TaMo2O8 (space group P-3m1) | r²SCAN+rVV10 | 589 nm reflectivity: 5.259 % | 589 nm refractive index: 1.544 | 193 nm refractive index: 1.954 | extinction coefficient κ (λ = 193 nm): 1.153
L12 SnPd₃, biaxially strained by +3% in the (111) plane, cell otherwise fixed | r2SCAN | 589 nm reflectivity: 68.56 % | 589 nm refractive index: 2.732 | extinction coefficient κ (λ = 589 nm): 4.564 | 193 nm refractive index: 1.267 | extinction coefficient κ (λ = 193 nm): 1.731
In₅BAs₆ (space group Pm), (001) plane strained biaxially by -1% | PBEsol | 589 nm reflectivity: 39.38 % | 589 nm refractive index: 3.914 | extinction coefficient κ (λ = 589 nm): 1.295 | 193 nm refractive index: 1.049 | extinction coefficient κ (λ = 193 nm): 2.409
Co₄N (space group Pm3̄m) | SCAN | 589 nm reflectivity: 51.30 % | 589 nm refractive index: 3.066 | extinction coefficient κ (λ = 589 nm): 2.941 | 193 nm refractive index: 1.650 | extinction coefficient κ (λ = 193 nm): 1.835
Ta₅Nb₃ (space group P4/mmm) | r²SCAN+rVV10 (remark: doubtful) | 589 nm reflectivity: 42.73 % | extinction coefficient κ (λ = 589 nm): 2.268
AuSbAs (space group P213), at 2 GPa | PBEsol | 589 nm reflectivity: 61.65 % | 589 nm refractive index: 3.833 | extinction coefficient κ (λ = 589 nm): 4.076 | 193 nm refractive index: 1.107 | extinction coefficient κ (λ = 193 nm): 2.062
Nb₃TiS₈ (space group P3̄m1) | r²SCAN+rVV10 | 589 nm reflectivity: 37.84 % | 589 nm refractive index: 2.140 | extinction coefficient κ (λ = 589 nm): 1.978 | 193 nm refractive index: 1.652 | extinction coefficient κ (λ = 193 nm): 2.145
InAl₇P₈ (space group P3̄m1) | PBEsol | 589 nm reflectivity: 54.98 % | 589 nm refractive index: 5.224 | extinction coefficient κ (λ = 589 nm): 2.771 | 193 nm refractive index: 0.977 | extinction coefficient κ (λ = 193 nm): 3.015